DFT results

At the harmonic transition-state theory on r²SCAN+rVV10//rev-vdW-DF2 level, the surface dissociation step NHNH(ad) → 2 NH(ad) on molybdenum(321) (remark: the same calculation in rev-vdW-DF2 missed its lab check on barriers) shows a log10 of the forward rate constant in s⁻¹ at 200 °C of 11.5, a log10 of the forward rate constant in s⁻¹ at 300 °C of 11.8, a log10 of the forward rate constant in s⁻¹ at 400 °C of 12.1, a log10 kb (s⁻¹ per site, unit coverages) at 300 °C of -11.7 and a log10 of the reactive sticking coefficient at 300 °C of 0.0. At the harmonic transition-state theory on RPBE//rev-vdW-DF2 level, the reaction Ru(dmbd)* + O* → Ru(CH3C(CH)C(CH2)CH3)* + OH* on Ru(10-11) (dmbd: 2,3-dimethylbutadiene) shows a common logarithm of the rate constant of the forward reaction in s⁻¹ per site, at 200 °C and unit coverages of 1.1, a common logarithm of the rate constant of the forward reaction in s⁻¹ per site, at 300 °C and unit coverages of 3.3, a common logarithm of the rate constant of the forward reaction in s⁻¹ per site, at 400 °C and unit coverages of 4.8 and a log10 kb (s⁻¹ per site, unit coverages) at 300 °C of 5.5.